| Crystal | System | Method | Remark | Distance from the attacked Mg to the leaving O [Å] | Distance from the attacked Mg to the molecule's N [Å] | Distance from the molecule's N to the transferred H [Å] | Distance from the leaving O to the transferred H [Å] |
|---|---|---|---|---|---|---|---|
| MgSiO3 in non-crystalline form | reaction Mg-O + NH3 → Mg-NH2 + H-O of one molecule with one Mg-O bond, at one 1.88 Å bond picked for a low product, with the attacked Mg bonded to 4 O, and the leaving O to 1 Si and 2 Mg at angles of 118° and 119° to the bond, with the molecule beside it, before it reacts | r²SCAN+rVV10 | a learned potential made the glass; other bonds change too | 1.95 | 2.16 | 1.02 | 4.02 |